Computed values

crystal & case & method & remark & result \\
\hline
amorphous ternary oxide containing gallium and zinc in a mole ratio of 5 to 1 & Zn atom (with a share of the trapped electrons; neighbours O at 1.95, 2.05 and 2.06 Å; nearest metal Ga at 2.46 Å; 4.11 Å from the defect) at interstitial H (charge -1; as a hydroxyl; nearest metals Ga at 2.4 Å, Ga at 2.5 Å, Zn at 2.8 Å, Ga at 2.9 Å and Ga at 3.0 Å) & HSE06 on r2SCAN geometries & such values missed their lab check; a learned potential made the glass; metals trap two of the electrons; includes a lasting rearrangement of the glass; the sign means little, as η is near 1 & electric quadrupole interaction constant C_Q(⁶⁷Zn) 19.7 MHz; quadrupolar asymmetry parameter η$_Q$ 0.94 \\
Ag_2 on clean C54 TiSi$_2$(001) & lowest-energy configuration found, surface reaction allowed & RPBE & the same calculation in r2SCAN+rVV10 missed its lab check; may include a change of the surface itself; it reacts with the surface, and a lower structure may well be missing; the thin slab distorts; the surface is metastable, as it has a lower form & E$_b$/n relative to isolated adatoms (positive = attractive) -0.30 eV; formation energy per metal atom (reference: bulk metal) 0.30 eV; average binding energy per atom of the supported cluster, free-atom reference (positive = bound) 1.71 eV \\
cassiterite (tin dioxide) & substitutional Cd impurity at the Sn site (Cd$_{\mathrm{Sn}}$), charge 0, spin 1, about D2h symmetry, nucleus: O with 2 Sn at 2.04 to 2.05 Å and 1 Cd at 2.15 Å, with the most spin, mean of 4 alike & PBEsol on HSE06 geometries & - & isotropic ¹⁷O HFCC -13.6 MHz; uniaxial hyperfine constant b of the oxygen-17 nucleus (A∥ = a + 2b) -17.7 MHz; ¹⁷O C$_Q$ 7.98 MHz; atomic spin population (Voronoi partitioning) 0.229 electrons \\
ZnO (space group P6_3mc) doped with 5.9×10²⁰ cm⁻³ of B replacing 1.39% of the Zn atoms & neutral dopants on a regular lattice, r2SCAN cell of the dopant-free crystal, SOC off & r2SCAN meta-GGA & the same calculation in HSE06 missed its lab check & optical effective mass along the c axis (undoped host, rigid bands, same electron concentration) 0.385 m0; m*$_{opt}$ ⊥ c (undoped host, rigid bands, same n) 0.401 m0 \\
self-trapped holes (a peroxide at charge +2) in amorphous InGaZnO4 of low density (5.53 g/cm³) & spread over atoms within a few Å of an O site at the valence-band edge, originally coordinated by Ga at 1.95 Å, Zn at 1.97 Å, Zn at 2.04 Å and Zn at 2.08 Å, Fermi level at the CBM, relative to the defect-free film & DD-PBE0 & a learned potential made the glass; not checked against measurements, and a related check on crystals missed; one site in one model & energy required to form the defect in charge state +2 3.56 eV \\
gas-phase oxidative addition Ir(MeCp) + HBr → IrH(MeCp)Br & - & ωB97X-D3(BJ) & - & change in entropy from reactants to products at 298 K and 1 bar -160.7 J/(mol K); ZPE contribution to the enthalpy of reaction 13.1 kJ mol⁻¹ \\
substitutional Nb on an Hf site near the amorphous HfO$_2$/amorphous SiO$_2$ interface & z = 0.2 Å into a-HfO$_2$ (z = 0 at interface 2), bonding neighbors: 7 O & TASK & one site in one model; the glass itself may hold the carrier; includes a wider rearrangement of the stack; not converged with the cell's size; the same calculation in HSE06 missed its lab check & -3/-4 CTL referenced to the VBM of amorphous HfO$_2$ 5.10 eV \\
Cu diffusion along the Rh(111)/N-terminated TiN(111) coincidence interface & coincidence-site match of 16:13 surface cells, θ = 13.9°, TiN strain -0.4%, -0.4% & RPBE & the same calculation in r2SCAN missed its lab check; an idealized interface & vacancy-mediated migration barrier of substitutional Cu on Rh sites along [$\bar{1}$01], as an Cu–vacancy pair 1.38 eV; vacancy-mediated migration barrier of substitutional Cu on Rh sites along [1$\bar{2}$1], as an Cu–vacancy pair 1.38 eV \\